formula & symmetry & theory & formation enthalpy [eV atom⁻¹] \\
\hline
cubic WTc2Sn & Fm-3m & DFT-r2SCAN & 0.02 \\
orthorhombic NaInF4 & Cmc21 & DFT-PBE & -2.58 \\
rhombohedral CoSc3O6 & R3 & r²SCAN+rVV10 & -3.19 \\
orthorhombic SbOBr & Cmcm & r²SCAN+D4 & -1.09 \\